DFT results

crystal & space group & theory & remark & highest zone-center phonon [cm-1] \\
\hline
Sr2CeIrO6 & P21/c & r2SCAN & without LO-TO splitting & 703 \\
CaZnO2 & Pnma & r2SCAN & without LO-TO splitting & 630 \\
GaZrHf & Fmmm & r2SCAN & without LO-TO splitting & 230 \\
ordered Mg0.2Cd0.8S & I-4 & r²SCAN+rVV10 & without LO-TO splitting & 347 \\